Calculated properties

At the rev-vdW-DF2 level, H$_{2}$O$_{2}$* → 2 OH* on Ir(111) with 1.9 EtCp/nm² preadsorbed (1.61 nm² cell) (remark: not checked against measurements) shows a reaction energy at infinite separation of the adsorbed species of -2.42 eV.